When the gas-phase reaction HfI4 + Si(O)(OSiH3)2 → Hf(OSiI(OSiH3)2)I3 (second reactant: a molecular model of a silanone, which is an Si=O; surface modeled: silica) is calculated with PBE0-D3(BJ)//ωB97X-D3(BJ) (remark: not checked against measurements), the Δ_rH(298 K) is -296.5 kJ mol⁻¹.
We ran CCSD(T)//ωB97X-D3(BJ) on gas-phase ligand exchange between Nb(CH3)3Cl2 and AlH3 to form NbH(CH3)3Cl and AlH2Cl (remark: not checked against measurements) and found that its Δ_rH(298 K) is 3.5 kJ mol⁻¹.
When the gas-phase reaction CH3C(CH2)NC(CH3)NC(CH3)CH3 → CH3C(CH3)NC(CH3)NH + CH2CCH2 is calculated with r2SCAN-D4//PBE0-D3(BJ) (remark: not checked against measurements), the Δ_rH(298 K) is 142.5 kJ mol⁻¹.
We ran ωB97M-V//ωB97X-D3(BJ) on gas-phase ligand exchange between TiF4 and AlH(CH3)2 to form TiHF3 and Al(CH3)2F (remark: not checked against measurements) and found that its Δ_rH(298 K) is -5.6 kJ mol⁻¹, its Gibbs free energy of reaction at 100 °C and 1 bar is -11.5 kJ mol⁻¹, its Gibbs free energy of reaction at 200 °C and 1 bar is -13.1 kJ mol⁻¹, its Gibbs free energy of reaction at 300 °C and 1 bar is -14.6 kJ mol⁻¹ and its Gibbs free energy of reaction at 400 °C and 1 bar is -16.1 kJ mol⁻¹.
When the gas-phase reaction CH3NCO → CH3N + CO is calculated with ωB97M(2)//PBE0-D3(BJ) (remark: not checked against measurements), the Δ_rH(298 K) is 310.1 kJ mol⁻¹.
When gas-phase ligand exchange between HfF4 and BH3 to form HfHF3 and BH2F is calculated with CCSD(T)//ωB97X-D3(BJ) (remark: not checked against measurements), the Δ_rH(298 K) is 68.5 kJ mol⁻¹.
When the gas-phase reaction AlH(CH3)Cl → Al(CH3)Cl + H is calculated with optB88-vdW//PBE0-D3(BJ) (remark: not checked against measurements), the Δ_rH(298 K) is 340.7 kJ mol⁻¹.
When the gas-phase reaction Li(OEt) → LiH + MeCHO is calculated with ωB97M(2)//PBE0-D3(BJ) (remark: not checked against measurements), the ΔH_rxn at 298 K is 203.9 kJ mol⁻¹.
We ran rev-vdW-DF2//PBE0-D3(BJ) on the gas-phase reaction NiO → Ni + O (remark: not checked against measurements; a ground state's spin is unsure) and found that its Δ_rH(298 K) is 473.5 kJ mol⁻¹.
When the gas-phase reaction Zr(iPr)(NMe2)3 → ZrH(NMe2)3 + propene is calculated with PBE0-D3(BJ) (remark: not checked against measurements), the ΔH_rxn at 298 K is 109.4 kJ mol⁻¹ and the ΔS_rxn at 298 K and 1 bar is 165 J/(mol K).
When the gas-phase reaction CHCCHCCF2 → CHCCCCF2 + H is calculated with optB88-vdW//PBE0-D3(BJ), the Δ_rH(298 K) is 316.9 kJ mol⁻¹.
We ran ωB97M-V//ωB97X-D3(BJ) on the gas-phase reaction Hf(MeCp)2(CH3)2 + cyclo[CH2SiH2CH2SiH2] → Hf(CH2SiH2CH2SiH2CH3)(MeCp)2(CH3) (second reactant: a molecular model of a carbosilane ring of two Si; surface modeled: a low-k organosilicate) (remark: not checked against measurements) and found that its Δ_rH(298 K) is -109.7 kJ mol⁻¹, its Gibbs free energy of reaction at 100 °C and 1 bar is -44.4 kJ mol⁻¹, its Gibbs free energy of reaction at 200 °C and 1 bar is -25.4 kJ mol⁻¹, its Gibbs free energy of reaction at 300 °C and 1 bar is -6.4 kJ mol⁻¹ and its Gibbs free energy of reaction at 400 °C and 1 bar is 12.7 kJ mol⁻¹.
When the gas-phase ligand exchange PtCl2(CO)2 + SiH3N(CH3)2 → Pt(N(CH3)2)Cl(CO)2 + SiH3Cl is calculated with PBE0-D3(BJ)//ωB97X-D3(BJ) (remark: not checked against measurements), the Δ_rH(298 K) is 41.2 kJ mol⁻¹.
We ran CCSD(T)//PBE0-D3(BJ) on the gas-phase reaction Pt(MeCp)Me3 + SiH4 → Pt(MeCp)HMe2 + SiH3Me (remark: not checked against measurements) and found that its ΔH_rxn at 298 K is -49.0 kJ mol⁻¹.
When the gas-phase reaction NH3 + SiH(OSiH3)3 → H2 + Si(NH2)(OSiH3)3 (second reactant: a molecular model of a hydride; surface modeled: silica) is calculated with PBE0-D3(BJ)//ωB97X-D3(BJ) (remark: not checked against measurements), the Δ_rH(298 K) is -59.8 kJ mol⁻¹.
We ran ωB97M(2)//PBE0-D3(BJ) on the gas-phase reaction InMe3 + NH3 → InMe2(NH2) + CH4 (remark: not checked against measurements) and found that its ΔH_rxn at 298 K is -48.2 kJ mol⁻¹.
When gas-phase ligand exchange between MoO2F2 and BH3 to form MoH(O)2F and BH2F is calculated with ωB97M-V//ωB97X-D3(BJ) (remark: not checked against measurements), the Δ_rH(298 K) is -28.3 kJ mol⁻¹, the Gibbs free energy of reaction at 100 °C and 1 bar is -36.2 kJ mol⁻¹, the Gibbs free energy of reaction at 200 °C and 1 bar is -38.2 kJ mol⁻¹, the Gibbs free energy of reaction at 300 °C and 1 bar is -40.0 kJ mol⁻¹ and the Gibbs free energy of reaction at 400 °C and 1 bar is -41.8 kJ mol⁻¹.
We ran r2SCAN-D4//PBE0-D3(BJ) on the gas-phase reaction Zr(OEt)4 + H2S → Zr(OEt)3(SH) + EtOH (remark: not checked against measurements) and found that its ΔH_rxn at 298 K is 33.6 kJ mol⁻¹.
When the gas-phase reaction Mo(N(CH3)2)4 + SiH3NHSiH3 → Mo(N(SiH3)2)(N(CH3)2)3 + HN(CH3)2 (second reactant: a molecular model of an imide bridge; surface modeled: silicon nitride) is calculated with ωB97M-V//ωB97X-D3(BJ) (remark: not checked against measurements), the Δ_rH(298 K) is -5.9 kJ mol⁻¹, the Gibbs free energy of reaction at 100 °C and 1 bar is -8.7 kJ mol⁻¹, the Gibbs free energy of reaction at 200 °C and 1 bar is -9.6 kJ mol⁻¹, the Gibbs free energy of reaction at 300 °C and 1 bar is -10.4 kJ mol⁻¹ and the Gibbs free energy of reaction at 400 °C and 1 bar is -11.3 kJ mol⁻¹.
When gas-phase ligand exchange between Ga(CH3)3 and TiCl4 to form Ga(CH3)2Cl and Ti(CH3)Cl3 is calculated with ωB97M-V//ωB97X-D3(BJ) (remark: not checked against measurements), the Δ_rH(298 K) is -3.5 kJ mol⁻¹, the Gibbs free energy of reaction at 100 °C and 1 bar is -9.7 kJ mol⁻¹, the Gibbs free energy of reaction at 200 °C and 1 bar is -11.9 kJ mol⁻¹, the Gibbs free energy of reaction at 300 °C and 1 bar is -14.1 kJ mol⁻¹ and the Gibbs free energy of reaction at 400 °C and 1 bar is -16.5 kJ mol⁻¹.
We ran RPBE//PBE0-D3(BJ) on the gas-phase reaction Ni(dmap)2 → NiH(dmap) + CH3N(CH3)CH2C(CH3)O (dmap: 1-dimethylamino-2-propoxide) (remark: not checked against measurements; a ground state's spin is unsure) and found that its Δ_rH(298 K) is 162.9 kJ mol⁻¹.
We ran r2SCAN-D4//PBE0-D3(BJ) on the gas-phase reaction InH2(NEt2) → InH3 + EtN=CHMe (remark: not checked against measurements) and found that its ΔH_rxn at 298 K is 92.7 kJ mol⁻¹.
We ran ωB97M(2)//PBE0-D3(BJ) on the gas-phase reaction TiBr4 + H2S → TiBr3(SH) + HBr (remark: not checked against measurements) and found that its ΔH_rxn at 298 K is 58.8 kJ mol⁻¹.
When the gas-phase reaction vtms → Si(CH2)(CH3)(CHCH2) + CH4 (vtms: vinyltrimethylsilane, SiC5H12) is calculated with rev-vdW-DF2//PBE0-D3(BJ) (remark: not checked against measurements), the Δ_rH(298 K) is 185.0 kJ mol⁻¹.
When the gas-phase reaction CH3N(CH3)CH2CHNCH3 → CH3N(CH3)CH2CHN + CH3 is calculated with PBE0-D3(BJ) (remark: not checked against measurements), the Δ_rH(298 K) is 303.0 kJ mol⁻¹ and the ΔS_rxn (298 K, 1 bar) is 162 J/(mol K).
When the gas-phase reaction cyclo[CH2CH2CH2CH2CHCH] → cyclo[CH2CH2CHCH2CHCH] + H is calculated with RPBE//PBE0-D3(BJ) (remark: not checked against measurements), the Δ_rH(298 K) is 379.1 kJ mol⁻¹.
When the gas-phase reaction CF3CHCHC(CF3)O → CF2CCHC(CF3)O + HF is calculated with ωB97M-V//PBE0-D3(BJ) (remark: not checked against measurements), the Δ_rH(298 K) is 192.4 kJ mol⁻¹.
When the gas-phase reaction Si2H6 → SiH4 + SiH2 is calculated with RPBE//PBE0-D3(BJ) (remark: the same calculation in ωB97M-V missed its lab check), the Δ_rH(298 K) is 217.3 kJ mol⁻¹.
We ran RPBE//PBE0-D3(BJ) on the gas-phase reaction SiI(CH3)3 → SiI(CH3)2 + CH3 (remark: not checked against measurements) and found that its Δ_rH(298 K) is 329.0 kJ mol⁻¹.
When the gas-phase protolysis SnCl4 + HCOOH → Sn(HCOO)Cl3 + HCl is calculated with r2SCAN-D4//ωB97X-D3(BJ), the Δ_rH(298 K) is 25.6 kJ mol⁻¹.
We ran r2SCAN-D4//PBE0-D3(BJ) on the gas-phase reaction MoHF5 → MoF4 + HF (remark: not checked against measurements) and found that its ΔH_rxn at 298 K is 12.2 kJ mol⁻¹.
When gas-phase ligand exchange between Rh(CH2CHCH2)3 and AlH(CH3)2 to form RhH(CH2CHCH2)2 and Al(CH2CHCH2)(CH3)2 is calculated with PBE0-D3(BJ)//ωB97X-D3(BJ) (remark: not checked against measurements), the Δ_rH(298 K) is 1.6 kJ mol⁻¹.